First-principles data

- La2Pd3AuGe4 in P-4m2: r²SCAN elastic constant C11 176 GPa, elastic constant C12 63.4 GPa, elastic constant C13 97.5 GPa, elastic constant C33 164 GPa, elastic constant C44 52.4 GPa, elastic constant C66 27.8 GPa
- PtCu3 in I4/mmm: r²SCAN Drude plasma energy ħΩ_p 6.57 eV, Fermi-surface rms average of v_F 8.22 ×10⁵ m/s, figure of merit ρ_0λ 9.57 ×10⁻¹⁶ Ω m², ω_p,min 6.46 eV, maximum plasma energy ħω_p 6.79 eV, electrical resistivity times electron mean free path (ρ·λ) for transport along the best axis 8.54 ×10⁻¹⁶ Ω m²